Calculated properties

C2TaW in R-3m by SevenNet-l3i5 (machine-learned potential) => formation enthalpy -0.2 eV/atom